Simulation summary

P guest atoms at the symmetric (11-21)[1-100] tilt boundary of hcp Ru, substituting for Ru, 1.19 solute atoms per nm²
functional: LAK + Landauer transport
remark: the same calculation in r2SCAN missed its lab check on pure metals' clean boundaries; may not be converged
specific resistance added to the clean boundary's: 0.108 fΩ m²
specific resistance: 0.505 fΩ m²
mean electron reflection probability: 44.2 %
Landauer conductance per area: 0.8749 ×10¹⁵ S/m²

amorphous indium gallium zinc oxide with an atomic ratio of In:Ga:Zn = 2:1:2, Zn atom (bonded to 4 O; 3.86 Å from the defect) at an O vacancy holding one H (charge -1; as H on metal; the missing O was bonded to 3 In and 1 Ga; nearest metals Ga at 1.6 Å, In at 2.2 Å, In at 2.4 Å, In at 2.5 Å and Ga at 3.4 Å)
functional: r2SCAN
remark: not checked against measurements; a learned potential made the glass; the structure isn't a minimum in HSE06; it may ionize in a larger cell; metals trap two of the electrons, and in HSE06 such forms are almost never as stable as charge +1; without the cell's charged background, about 0.2 eV higher per unit of positive charge; with the core hole its sign may differ
initial-state Zn 1s binding-energy shift (relative to its element's mean in the defect-free film): 0.19 eV
initial-state Zn 1s binding-energy shift (relative to the same atom without the defect): -0.15 eV

the gas-phase dissociative electron attachment e⁻ + RhCl(CO)3 → Rh(CO)3⁻ + Cl
functional: r2SCAN-D4//ωB97X-D3(BJ)
remark: not checked against measurements
thermochemical threshold energy at 0 K: 1.12 eV

I2 on tetragonal WSi2(112) with Si termination
functional: detailed balance with unit sticking on rev-vdW-DF2
remark: this method missed its lab check on binding energies; some starts fell apart, so it may be short-lived
log10 of the desorption rate constant in s⁻¹ (200 °C): 2.7
log10 of the desorption rate constant in s⁻¹ (300 °C): 4.9
log10 of the desorption rate constant in s⁻¹ (400 °C): 6.4

amorphous SiO2 with 4.1 OH/nm², reaction O-[C4H12NSi]* + MoOF4 → O-MoOF3* + [C4H12NSi]F at a full inhibitor layer of bis(dimethylamino)dimethylsilane (bound by SiMe2(NMe2)2 + H* → SiC4H12N* + C2H7N; 2.1 per nm²), less one molecule per cell,, 1.45 nm² cell
functional: r2SCAN+rVV10
remark: an unconfirmed saddle; one patch of a glass that a learned potential made; the reference layer relaxed to a lower form; the slab has a lower form
Bader charge of the reacting O atom at the transition state: -1.48 e
Bader charge of the reacting Si atom at the transition state: 3.05 e
Bader charge of the reacting Mo atom at the transition state: 3.01 e
Bader charge of the reacting F atom at the transition state: -0.80 e

HfRuP (space group P-62m), r2SCAN structure
functional: r2SCAN + Boltzmann transport with a constant mean free path
remark: not checked against measurements
transverse orbital magnetoresistance Δρ/ρ (averaged over three axes, with field times mean free path at 100 T nm): 2.5 %
transverse orbital magnetoresistance Δρ/ρ (averaged over three axes, with field times mean free path at 1000 T nm): 58 %
longitudinal orbital magnetoresistance Δρ/ρ (averaged over three axes, with field times mean free path at 100 T nm): 1.2 %
longitudinal orbital magnetoresistance Δρ/ρ (averaged over three axes, with field times mean free path at 1000 T nm): 25 %

decomposition of adsorbed W((CH3)3CN)2 to adsorbed W((CH3)3CN) and adsorbed (CH3)3CN on the (110) surface of tungsten
functional: RPBE//rev-vdW-DF2
remark: this method puts whole depositions too far uphill; a bond is so stretched that an adsorbate may be little more than its pieces; a ligand is bound by another atom than usual
reaction energy (each species adsorbed separately): -0.19 eV

N2H4(ads) → 2 NH2(ads) on Mo(321)
functional: r2SCAN+rVV10//rev-vdW-DF2
remark: the same calculation in rev-vdW-DF2 missed its lab check
activation barrier from the adsorbed reactant: 0.21 eV
energy of the transition state relative to the gas-phase reactant: -1.85 eV

amorphous indium gallium zinc oxide with an atomic ratio of In:Ga:Zn = 4:2:3, O atom (neighbours Ga at 1.81 Å (which has 4 O), Ga at 1.87 Å (4 O), Ga at 1.91 Å (4 O); 2.42 Å from the defect) at an O vacancy (charge +2; the missing O was bonded to 2 In and 2 Ga; nearest metals Ga at 2.3 Å, In at 2.3 Å, Ga at 2.6 Å, In at 2.6 Å and In at 3.4 Å)
functional: r2SCAN ΔSCF
remark: not checked against measurements; a learned potential made the glass; without the cell's charged background, about 0.2 eV higher per unit of positive charge
core-level O 1s binding-energy shift (relative to its element's mean in the defect-free film): 1.48 eV

amorphous InZnO_x (In/Zn = 1/1), O atom (of a hydroxyl; neighbours In at 2.16 Å (which has 6 O), In at 2.18 Å (5 O); H at 0.986 Å; 0.99 Å from the defect) at interstitial H (charge -1; as a hydroxyl; nearest metals In at 2.6 Å, In at 2.6 Å, Zn at 2.7 Å, In at 2.7 Å and In at 2.9 Å)
functional: LAK ΔSCF on r2SCAN geometries
remark: a learned potential made the glass; it may ionize in a larger cell; metals trap two of the electrons, and in HSE06 such forms are almost never as stable as charge +1; without the cell's charged background, about 0.2 eV higher per unit of positive charge
core-level O 1s binding-energy shift (relative to its element's mean in the defect-free film): 0.92 eV

monoclinic HfO2 (space group P21/c), vacancy of O next to a vacancy of O, charge +1, spin 1/2, on the O site with 4 Hf at a mean 2.20 Å and the O site with 3 Hf at a mean 2.08 Å, about C1 symmetry, nucleus: Hf with 6 O at 2.03 to 2.22 Å, with the most spin
functional: HSE06
net spin on the atom (in its Voronoi cell): 0.227 electrons
net s spin on the atom (in its PAW sphere): 0.004 electrons
net p spin on the atom (in its PAW sphere): 0.007 electrons
net d spin on the atom (in its PAW sphere): 0.090 electrons

gas-phase reaction MoOI2 → MoI2 + O
functional: a collision-limit estimate on CCSD(T)//PBE0-D3(BJ) with Lindemann falloff
remark: not checked against measurements
log10 of an upper bound on the rate constant in s⁻¹ (300 °C, in 100 Pa of N2): -44.0

amorphous InGaZnO4, O atom (neighbours Ga at 1.85 Å (which has 4 O), Zn at 1.94 Å (4 O), Zn at 1.98 Å (4 O); 2.39 Å from the defect) at interstitial H (charge 0; as H on metal; nearest metals Zn at 2.0 Å, Ga at 2.3 Å, Ga at 2.5 Å, Zn at 2.6 Å and Zn at 2.7 Å)
functional: HSE06 on r2SCAN geometries
remark: a learned potential made the glass; the structure isn't a minimum in HSE06; this form is never the stable one in HSE06
isotropic ¹⁷O hyperfine coupling: -21.0 MHz
principal ¹⁷O hyperfine value (smallest in size): -11.3 MHz
principal ¹⁷O hyperfine value (middle in size): -11.8 MHz
principal ¹⁷O hyperfine value (largest in size): -39.8 MHz

amorphous SiOCN containing 11 atomic percent hydrogen (modeled as Si40O40N18C10H14), one CO2 molecule, at one cell's bottleneck, in a ring of 8 Si, 1 C, 1 N and 6 O atoms, centred 1.93 Å from the nearest atom of the undisturbed glass, closest contact O to O 2.40 Å
functional: r2SCAN on r2SCAN+rVV10 geometries
remark: not checked against measurements; the glass is a bond-switching model; for the intact gas, which may also react with the glass
barrier to permeation (highest point of the easiest path through the glass, relative to the free gas): 2.07 eV
barrier to diffusion (highest point of the easiest path through the glass, relative to the lowest site): 2.30 eV

O adsorbed on Al/Ni-terminated NiAl(110), 1.4 O atoms/nm², most stable site
functional: rev-vdW-DF2
largest displacement of a host atom: 0.16 Å
strain energy of the host lattice: 0.17 eV

monoclinic HfO2(001) on amorphous SiO2, O atom (bonded to 2 Si at 1.62 to 1.64 Å with an angle of 135°; 5.5 Å from the defect's centre; 3.7 Å into the amorphous SiO2 from the interface) at an O vacancy (charge -1; spin moment 1 μB; 0.5 Å into the monoclinic HfO2 from the interface) in a stack
functional: PBEsol ΔSCF on HSE06 geometries
remark: atoms' shifts narrowly missed their lab check; one small model of the interface; includes this model's interface dipole
initial-state part of the O 1s shift (relative to the mean line inside the monoclinic HfO2 without the defect): -0.23 eV
final-state (screening) part of the O 1s shift (relative to the mean line inside the monoclinic HfO2 without the defect): 1.52 eV

4H-SiC (space group #186), N_i, 4H polytype, charge +2, spin 1/2, about Cs symmetry, nucleus: N with 1 C at 1.27 Å and 2 Si at 1.84 Å, part of the defect and with the most spin
functional: r2SCAN on HSE06 geometries
remark: in a test radical the isotropic part was over 25% off the all-electron value
isotropic ¹⁴N hyperfine coupling a: 30.1 MHz
axial ¹⁴N hyperfine coupling b (A∥ = a + 2b): 25.7 MHz

an isolated pair of neutral Zn and Pb atoms, lowest electronic state found, head-on collision, by centre-of-mass energy
functional: scalar-relativistic CCSD(T)
remark: not checked against measurements; lacks spin-orbit coupling, which matters here
distance of closest approach (at 1 eV): 2.104 Å
distance of closest approach (at 3 eV): 1.930 Å
distance of closest approach (at 10 eV): 1.680 Å
distance of closest approach (at 30 eV): 1.431 Å
distance of closest approach (at 100 eV): 1.160 Å

GaN (0001) face covered with adsorbed hydrogen, neutral Al atom on Ga's site, H on three top atoms in four, 1.05 nm² cell
functional: r2SCAN+rVV10
remark: this method missed its lab check
segregation energy from the fifth atomic layer to the top atomic layer (a covered site) (negative if favourable): 0.59 eV
segregation energy from the fifth atomic layer to the top atomic layer (a threefold site) (negative if favourable): 0.33 eV
segregation energy from the fifth atomic layer to the third atomic layer (negative if favourable): 0.01 eV

AlN(10-10), with one NH2 on each top Al and one H on each top N, reaction N-AlMe(OiPr)* + NH2 → N-Al(OiPr)(CH2)* + NH3 (hydrogen abstraction by a radical; following N-H* + AlMe2(OiPr) → N-AlMe(OiPr)* + CH4; the grafted Al is bonded to one N and one NH2 of the surface), 0.93 nm² cell
functional: r2SCAN+rVV10
remark: no other adsorption site was searched
zero-point correction to the adsorption energy before reaction: 0.05 eV

HfO2 + 12.5 at.% Sc + 12.5 at.% Ta (cation basis), orthorhombic Pbca, antipolar, stress-free, one quasi-random Hf24Sc4Ta4O64 cell
functional: LDA
remark: not checked against measurements
computed band gap (counting any defect levels): 3.57 eV

amorphous InGaO_x (In/Ga = 2/1), Ga atom (bonded to 5 O; to 4 O without the defect; 2.61 Å from the defect) at interstitial H (charge +1; as a hydroxyl; nearest metals Ga at 2.5 Å, Ga at 2.6 Å, In at 2.7 Å, In at 2.8 Å and In at 2.9 Å)
functional: r2SCAN
remark: not checked against measurements; a learned potential made the glass; without the cell's charged background, about 0.2 eV higher per unit of positive charge; with the core hole its sign may differ
initial-state Ga 1s binding-energy shift (relative to its element's mean in the defect-free film): 0.23 eV
initial-state Ga 1s binding-energy shift (relative to the same atom without the defect): 0.14 eV

gas-phase dissociation SiEtCl3 → SiEtCl2 + Cl
functional: PBE0-D3(BJ)//ωB97X-D3(BJ)
remark: not checked against measurements
bond dissociation energy at 0 K: 4.69 eV

zinc-blende CdS (space group F-43m), interstitial F, with the pure elements as reservoirs
functional: r2SCAN with HSE06 band edges
remark: a lower state may be missing; not checked against measurements
formation energy with Fermi level in mid gap: -2.03 eV
most stable charge with Fermi level in mid gap: -1 e

amorphous indium gallium zinc oxide with an atomic ratio of In:Ga:Zn = 1:1:4, Zn atom (bonded to 5 O; 3.28 Å from the defect) at interstitial H (charge -1; as H on metal; nearest metals Zn at 1.7 Å, Zn at 1.8 Å, Zn at 2.2 Å, Zn at 2.7 Å and Zn at 2.9 Å)
functional: r2SCAN
remark: not checked against measurements; a learned potential made the glass; usually not the lowest form at this charge; without the cell's charged background, about 0.2 eV higher per unit of positive charge; with the core hole its sign may differ
initial-state Zn 1s binding-energy shift (relative to its element's mean in the defect-free film): -0.08 eV
initial-state Zn 1s binding-energy shift (relative to the same atom without the defect): 0.05 eV

HfC (space group Fm-3m), H trapped at a vacancy of C, H next to 6 Hf
functional: r2SCAN
remark: rough, from a coarse k-mesh
relaxation volume: 0.8 Å³

Pt (space group #225), Ag substituting for Pt at the (111) coherent twin boundary
functional: r2SCAN
Bader charge of Ag (on the site nearest the fault plane): 0.31 e
distance from Ag to its nearest atom (on the site nearest the fault plane): 2.801 Å
Bader charge of Ag (far from the fault): 0.32 e
distance from Ag to its nearest atom (far from the fault): 2.793 Å
relaxation volume (far from the fault): 1.2 Å³

perovskite-type SrTiO3 incorporating 1 Al on the Ti sublattice and 1 H in the interstices per 8 formula units, lowest arrangement found, stress-free, space group P1, pseudocubic axes a ≤ b ≤ c
functional: r2SCAN+rVV10
remark: this method missed its lab check; the cell is polar, so this may be a frozen ferroelectric's response; omits the quantum motion that keeps real SrTiO3 non-polar
soft-mode frequency along a: 115 cm-1
soft-mode frequency along b: 114 cm-1
soft-mode frequency along c: 55 cm-1
soft-mode share of the ionic permittivity along a: 0.26
soft-mode share of the ionic permittivity along b: 0.38
soft-mode share of the ionic permittivity along c: 0.84

an O vacancy in amorphous Ga-Zn oxide (Ga:Zn = 5:1), 174-atom sample no. 4
functional: DD-PBE0
remark: a learned potential made the glass; not checked against measurements
transition level below conduction band (+2/0, between each charge's most stable site): 1.20 eV

normal Si-Si linkage near the interface of Si-lattice-matched strained Si0.75Ge0.25(001) with SiO2, 1.6 Å into the Si0.75Ge0.25 from interface 1, total charge +1, reaction: Si-H-Si → Si-Si + H on a nearby anion
functional: HISS + transition-state theory with a kT/h prefactor
remark: one path at one site in one model; the products have a lower arrangement; not checked against measurements
log10 of the zero-point-corrected reverse rate per second (at 125 °C): 1.0
log10 of the zero-point-corrected reverse rate per second (at 400 °C): 6.1

zinc-blende GaP, W_Ga, net spin 1 μB at charge 0 and 0 μB at charge -1
functional: HISS
remark: such values missed their lab check
relaxation energy (charge 0, from the geometry of charge -1): 0.09 eV
Huang Rhys factor (charge 0, from the geometry of charge -1): 3.1
effective phonon energy (charge 0, along the 0/-1 configuration coordinate): 25 meV
relaxation energy (charge -1, from the geometry of charge 0): 0.09 eV
Huang Rhys factor (charge -1, from the geometry of charge 0): 3.1
effective phonon energy (charge -1, along the 0/-1 configuration coordinate): 25 meV

GaN (space group #186), wurtzite structure, in uniaxial strain normal to (10-10), lateral lattice held
functional: r2SCAN
strain energy (at 16.2% tensile strain): 263.4 meV/atom
strain energy (at 18% tensile strain): 310.7 meV/atom
strain energy (at 21% tensile strain): 379.3 meV/atom